{"compound": "La4RuRh", "space_group": "C2/c", "method": "r2SCAN", "unscreened intraband plasma energy [eV]": 3.09, "minimum principal-axis bare plasma energy ħω_p,min [eV]": 2.12, "ħω of the lowest plasmon [eV]": 10.97, "LSPR quality factor −ε′/ε″ (λ = 633 nm)": 0.04, "solar absorptance of an opaque sample [%]": 44, "daylight transmittance of a 10 nm film [%]": 28}
{"compound": "Ti3CoNi2", "space_group": "P4/mmm", "method": "r2SCAN", "unscreened intraband plasma energy [eV]": 4.55, "minimum principal-axis bare plasma energy ħω_p,min [eV]": 3.63, "ħω of the lowest plasmon [eV]": 15.60, "solar absorptance of an opaque sample [%]": 45, "daylight transmittance of a 10 nm film [%]": 29, "energy width ΔE of the hyperbolic window [eV]": 0.00}
{"compound": "TaSiSe", "space_group": "P4/nmm", "method": "r2SCAN+rVV10", "unscreened intraband plasma energy [eV]": 3.85, "minimum principal-axis bare plasma energy ħω_p,min [eV]": 1.80, "ħω of the lowest plasmon [eV]": 20.57, "solar absorptance of an opaque sample [%]": 57, "daylight transmittance of a 10 nm film [%]": 40, "energy width ΔE of the hyperbolic window [eV]": 0.12}
{"compound": "Sr2Pd2Bi3", "space_group": "Cmcm", "method": "r2SCAN+rVV10", "unscreened intraband plasma energy [eV]": 2.72, "minimum principal-axis bare plasma energy ħω_p,min [eV]": 1.98, "ħω of the lowest plasmon [eV]": 12.22, "LSPR quality factor −ε′/ε″ (λ = 633 nm)": 0.29, "solar absorptance of an opaque sample [%]": 46, "daylight transmittance of a 10 nm film [%]": 38}